Task: estimate the r²SCAN+rVV10 result for CdGa2SnAs4 (space group I-42m, no. 121).
Answer: u_rms of Cd along c at 298 K 0.118 Å, u_rms,⊥c(Cd, 298 K) 0.118 Å, u_rms of Ga along c at 298 K 0.102 Å, u_rms,⊥c(Ga, 298 K) 0.101 Å, u_rms of Sn along c at 298 K 0.092 Å and u_rms,⊥c(Sn, 298 K) 0.098 Å

Task: estimate the PBEsol + spin-orbit coupling result for D022 HfGa3.
Answer: phonon cutoff energy 29 meV

Q: What does HSE06 + spin-orbit coupling give for holes in CsAlBr4 (space group Pnma)?
A: The Seebeck coefficient S at T = 900 K and doping concentration 1e+18 cm⁻³ is 786 uV/K, the Seebeck coefficient S at T = 900 K and doping concentration 1e+19 cm⁻³ is 588 uV/K, the Seebeck coefficient S at T = 900 K and doping concentration 1e+20 cm⁻³ is 390 uV/K and the Seebeck coefficient S at T = 900 K and doping concentration 1e+21 cm⁻³ is 196 uV/K.

Task: estimate the r²SCAN+U result for NiFeO(PO4) (space group Pnma, no. 62).
Answer: dω/dP of the highest-frequency phonon 4.2 cm-1/GPa, mode Grüneisen parameter of the highest-frequency phonon 0.57, minimum phonon Gruneisen parameter with a low-frequency cutoff of 50 cm-1 -4.5 and B0 151 GPa

Task: estimate the r²SCAN + spin-orbit coupling result for negative charge carriers (e⁻) in CaBi2HfO6 (space group R3, no. 146).
Answer: (PF/τ)_max (300 K) 10 ×10¹⁰ W/(m K² s), (PF/τ)_max (600 K) 19 ×10¹⁰ W/(m K² s) and (PF/τ)_max (900 K) 24 ×10¹⁰ W/(m K² s)

Q: What does HSE06 + spin-orbit coupling give for electrons in Ba2LaZn2TaO8 (space group P4/mmm)?
A: The Seebeck coefficient S at T = 900 K and doping concentration 1e+18 cm⁻³ is -550 uV/K, the Seebeck coefficient S at T = 900 K and doping concentration 1e+19 cm⁻³ is -353 uV/K and the Seebeck coefficient S at T = 900 K and doping concentration 1e+20 cm⁻³ is -157 uV/K.

Task: estimate the GGA-PBEsol result for Ba2NiOsO6 (space group Fm-3m, no. 225).
Answer: spin-resolved plasma frequency (majority channel) 1.6 eV, Fermi-level DOS of majority-spin electrons 0.67 per eV per atom, electron-phonon coupling strength in the majority-spin channel 0.59, transport e-ph coupling strength of majority-spin electrons 0.63, ωp for minority-spin electrons 1.2 eV and density of states at the Fermi energy in the minority spin channel 0.094 per eV per atom

Task: estimate the r²SCAN+U result for SrHfVO5 (space group C2/c, no. 15) (remark: has imaginary modes).
Answer: maximum imaginary frequency in the phonon spectrum (given as negative) -11 1/cm and largest phonon frequency in the Brillouin zone 865 1/cm